DFT results

At the r²SCAN level, Sr7Pb3N2 (space group Cmmm) shows a net magnetization of 0.00 μB/atom.
According to r²SCAN, AlCu2Pr (space group #63) (remark: 4f moments left out) has a net magnetization of 0.00 μB/atom.
According to r²SCAN, CaIn5O8 (space group F-43m) has a modulus of rigidity of 42 GPa and an elastic modulus (E) of 113 GPa.
At the r2SCAN+rVV10 level, Cd3BeTe4 (space group P-43m) shows a volume per atom of 31.2 Å3/atom.
According to r²SCAN, Ni4Co (space group #166) has a heat of formation of 0.00 eV/atom.
At the r²SCAN level, Mn5Sr5O13 (space group #83) shows an elongation ratio of the Wulff shape of 1.14, an equilibrium morphology flatness of 1, a Wulff area fraction of the main facet family of 35 %, a weighted surface energy of the Wulff shape of 1.23 J/m², a formation energy of a 5-nanometer particle of -2.511 eV/atom and a sphericity Ψ of the equilibrium particle shape of 0.94.
At the HSE level, Bi4B6O15 (space group #15) shows a theoretical minimum direct energy gap of 4.66 eV and a theoretical energy gap including spin-orbit interaction of 4.02 eV.
According to r2SCAN+rVV10, CsPaO3 (space group Pm-3m) has a density of 7.94 g cm⁻³, an energy above the convex hull of competing phases of -138 meV/atom and an atomization energy per atom of 6.59 eV/atom.